Computed values

r2SCAN predicts that interstitially incorporated Ru in amorphous CaMgSi2O6 (q = +2 e, averaged over the simulation cells) (remark: not checked against measurements; a learned potential made the glass; a lower path may be missing) has a barrier to migrate 10 Å from its lowest site of 2.65 eV. r²SCAN+rVV10 on r²SCAN geometries gives an extra Ag atom in amorphous TiO2 (charge +1, mean over cells) (remark: not checked against measurements; a learned potential made the glass; a lower path may be missing) a barrier to migrate 10 Å from its lowest site of 1.70 eV. r2SCAN gives an extra Mn atom in fluorosilicate glass (SiOF) with 7% F (q = +1 e, averaged over the simulation cells) (remark: not checked against measurements; the glass is a bond-switching model) a barrier to migrate 10 Å from its lowest site of 0.78 eV. r2SCAN predicts that interstitially incorporated Zn in amorphous Ta3N5 (q = +2 e, averaged over the simulation cells) (remark: not checked against measurements; a learned potential made the glass; a lower path may be missing) has a barrier to migrate 10 Å from its lowest site of 2.90 eV. r2SCAN predicts that an extra V atom in amorphous Si3N4 (charge 0, mean over cells) (remark: not checked against measurements; a learned potential made the glass; the guest binds to a flaw of the glass in some cells; a lower path may be missing) has a barrier to migrate 10 Å from its lowest site of 3.60 eV. r2SCAN gives an extra K atom in amorphous Y2Si2O7 (charge +1, mean over cells) (remark: not checked against measurements; a learned potential made the glass; a lower path may be missing) a barrier to migrate 10 Å from its lowest site of 3.57 eV. r²SCAN+rVV10 on r²SCAN geometries gives an extra cobalt atom in CH2-bridged organosilicate glass (SiCOH) with a CH2 bridge fraction of 0.25 (q = 0 e, averaged over the simulation cells) (remark: not checked against measurements; the glass is a bond-switching model; an electronic state is unsure) a barrier to migrate 10 Å from its lowest site of 1.94 eV. r²SCAN+rVV10 on r²SCAN geometries gives interstitially incorporated Ni in amorphous HfAl2O5 (q = 0 e, averaged over the simulation cells) (remark: not checked against measurements; a learned potential made the glass) a barrier to migrate 10 Å from its lowest site of 2.00 eV.